DFT results

CaSc2O4 (Pnma) by G₀W₀@r²SCAN => bandgap calculated with G0W0 6.09 eV
Sr₅Ga₂Ge (No. 140) by DFT-r2SCAN => ρ 3.96 g/cm³, energy above the convex hull of competing phases 39 meV/atom, cohesion energy 2.78 eV/atom, D(EF) 0.48 per eV per atom
alpha-TeO2 (P41212) by r²SCAN+rVV10 => ρ 6.06 g/cm³, energy above the convex hull of competing phases -64 meV/atom, cohesion energy 3.85 eV/atom; vs expt.: density 5990 kg/m³, or 5.99 g/cm³ (tetragonal 422), cohesive energy 3.57 eV per atom (heats of formation)
beta-copper(I) iodide (No. 164) by DFT-r2SCAN => ρ 5.71 g/cm³, cohesion energy 2.78 eV/atom; vs expt.: CuI (F-43m): cohesive energy 2.65 eV per atom; CuI (cubic, F-43m): density 5.62 g/cm³
HfZr₃Ti₅ (No. 187) by DFT-r2SCAN => ρ 6.36 g/cm³, energy above the convex hull of competing phases 38 meV/atom, cohesion energy 5.18 eV/atom, D(EF) 0.84 per eV per atom
La₄CuAu₂As₈ (No. 3) by DFT-r2SCAN => ρ 7.60 g/cm³, energy above the convex hull of competing phases 30 meV/atom, cohesion energy 4.28 eV/atom, D(EF) 0.34 per eV per atom
Y7MoSi8O28 (P1), (1-10) surface by DFT-r2SCAN => surface formation energy 1.22 J/m²
CsTi28B32O8N8 (P3m1) by r²SCAN+rVV10 => ΔHf -1.61 eV/atom
strontium dialuminate (100) surface (No. 15) by DFT-r2SCAN => r2SCAN energy change on adsorption of H₂ without dissociation -0.10 eV
ScCo2Si (Fm-3m), (210) surface by DFT-r2SCAN => surface formation energy 2.19 J/m²
Hf₂V₄Al₃C₃ (No. 15) by DFT-r2SCAN => bulk elastic modulus 178 GPa
Mg₆VMn₃Fe₅H₃₀ (No. 1) by DFT-r2SCAN (remark: the magnetic order is undecided) => net spin moment 0.18 μB per atom
Ca4SnSe2S3 (R-3m), interstitial H by r²SCAN, against HSE06's band edges => EC − ED 1.37 eV, energy of the defect's acceptor level (E_VBM = 0) 0.81 eV, depth of the defect's deepest level from the nearer band edge 0.81 eV, H⁺ interstitial formation energy at the valence band edge 1.19 eV
GaZrSe3 (P-3m1) by r²SCAN+rVV10 => atomic volume 25.1 Å³ per atom
KV₁₅F₄₈ (No. 2) by r²SCAN+U => bulk elastic modulus 28 GPa
Sc3Ru4Bi (Im-3m), (110) surface by r²SCAN+rVV10 => surface formation energy 2.12 J/m²